[DFT (PBEsol)] Ir3 O8 Rh1 in Cmmm: formation enthalpy = -0.92 eV per atom